Q: What does r2SCAN on HSE06 geometries give for Ir on Al's site in wurtzite AlN (P63mc) (charge -2, spin 1, about C3v symmetry, nucleus: Al with 4 N at 1.82 to 1.91 Å, 3.48 Å from the atom with the most spin, mean of 3 alike)?
A: The quadrupole coupling eQVzz/h of ²⁷Al is -5.45 MHz and the net spin on the atom (in its Voronoi cell) is 0.004 electrons.

Q: What does hybrid DFT (HSE06) give for an Ir interstitial defect in alpha-aluminum(III) oxide (charge -2, spin 1/2, about C1 symmetry, nucleus: Al with 6 O at 1.84 to 1.99 Å, 4.37 Å from the atom with the most spin) (remark: a lower, rearranged state exists)?
A: The quadrupole coupling eQVzz/h of ²⁷Al is -4.78 MHz, the field-gradient asymmetry η is 0.59, the net spin on the atom (in its Voronoi cell) is 0.011 electrons, the net s spin on the atom (in its PAW sphere) is 0.004 electrons, the net p spin on the atom (in its PAW sphere) is 0.005 electrons and the net d spin on the atom (in its PAW sphere) is 0.002 electrons.